{"formula": "(010)-oriented monoclinic PbSnSSe surface", "sg": "Cm, No. 8", "case": "thickness t = 18.8 Å", "xc": "HSE06", "mean nearest-neighbour (NN) spacing [Å]": 2.707, "height difference between the highest and lowest nuclei in the film [Å]": 17.00, "smallest interatomic separation [Å]": 2.540}
{"formula": "tetragonal Cs3GeF7", "sg": "P4/mbm, No. 127", "case": "Sb_Ge, 1 out of 4", "xc": "HSE06", "computed largest gap near EF [eV]": 2.636, "computed E_LUMO − E_HOMO [eV]": 1.693, "total spin magnetic moment of the cell [Bohr magnetons]": 1, "largest atomic spin magnetic moment [Bohr magnetons]": 0.231}
{"formula": "monoclinic AgAlSTe", "sg": "Cc, No. 9", "xc": "PBEsol", "remark": "doubtful", "⟨ε∞⟩": 7.763, "polarization-averaged long-wavelength refractive index": 2.786}
{"formula": "Bi2Sb4Te9", "sg": "P3m1", "case": "neutral Sb vacancy (site 4 of 4), 45-atom cell, from the pure elements", "xc": "LDA", "remark": "doubtful: it includes the strain energy of another functional's geometry", "E_f [eV]": 2.1}
{"formula": "monoclinic Ca2MgTl4Al2", "sg": "C2/m, No. 12", "xc": "r2SCAN", "mean atomic volume [Å^3/atom]": 25}
{"formula": "tetragonal Co3CuAl4", "sg": "P4/mmm, No. 123", "case": "Ge_Al (13-fold site), 1 out of 16", "xc": "r2SCAN", "remark": "doubtful: the cells may be in different spin or electronic states, so their differences needn't come from the stated change", "lattice constant a [Å]": 2.858, "cell parameter along the c axis [Å]": 11.54, "⟨dNN⟩ (dopant site, 13-fold coordination) [Å]": 2.635, "ΔV/V (per-atom volumes) [%]": 1.156}
{"formula": "RuRh2NiAl4", "sg": "Amm2", "case": "neutral Al vacancy (site 1 of 2), 32-atom cell, from the pure elements", "xc": "HSE06", "remark": "doubtful: it includes the strain energy of another functional's geometry", "E_f [eV]": 3.1}
{"formula": "(11-20)-oriented trigonal Ga3AlPAs3 surface", "sg": "P3m1, No. 156", "case": "thickness t = 9.9 Å", "xc": "HISS+SOC", "CBM depth below vacuum [eV]": 3.7}
{"formula": "Mo2GaC MAX phase", "sg": "P63/mmc", "xc": "HISS", "N(E) within ~0.2 eV of EF [states/eV per atom]": 0.426}
{"formula": "TiNiP", "sg": "Pnma", "case": "Co substituting for Ni, 1 in 8", "xc": "r2SCAN", "N(E) within ~0.4 eV of EF [states/eV per atom]": 0.630}
{"formula": "YPdBi2", "sg": "P4/nmm", "case": "(100) surface, 6.9 Å film", "xc": "BLYP", "workfunction [eV]": 3.8}
{"formula": "(100)-oriented tetragonal Fe2Co2Ni surface", "sg": "I4mm, No. 107", "case": "thickness t = 6.1 Å", "xc": "PBEsol", "workfunction [eV]": 4.4}